Calculated properties

Calculations on Sm16AsS15 [P4/mmm, tetragonal] with r2SCAN (remark: 4f levels left out) yield a computed E_g of 0.0 eV.
With HSE06, we obtain for Zr2BaO5 [Cmmm, orthorhombic] a computed min. direct gap of 4.55 eV.